Simulation summary

Ca6N3HCl2 in P-3m1, #164 / r²SCAN / electron effective mass in the ab plane: 0.90 m_0 / electron m* (∥ c): 1.5 m_0
β-lithium metatitanate / r²SCAN / CB effective mass m_e* at 5° from the a* direction: 1.8 m_0 / m_e* along b: 2.2 m_0 / conduction-band effective mass at 5° from the c axis: 3.4 m_0
Ge(PO4)F in Pnma, #62 / r²SCAN / m_e* along b: 0.37 m_0 / electron effective mass along a: 0.57 m_0 / electron m* (∥ c): 0.69 m_0
SrPdF4 in Fddd, #70 / r²SCAN / electron m* (∥ c): 5.5 m_0 / electron effective mass along a: 8.1 m_0 / m_e* along b: 30 m_0
MgCoO(PO4) in P-1 / r²SCAN+U / electron m* (∥ c): 2.3 m_0
KTlPaBr6 in P-31c, #163 / r²SCAN+rVV10 / electron effective mass in the ab plane: 16 m_0 / electron m* (∥ c): 24 m_0
Ba3V2O8 (barium orthovanadate) in R-3m, #166 / r²SCAN / electron effective mass in the ab plane: 2.9 m_0 / electron m* (∥ c): 2.2 m_0
C15H11FN2O3S in P-1, #2 / r²SCAN+rVV10 / electron effective mass at 10° from the a axis: 2.7 m_0 / m_e* at 17° from [01−1]: 4.6 m_0 / effective electron mass at 27° to the b* axis: 28 m_0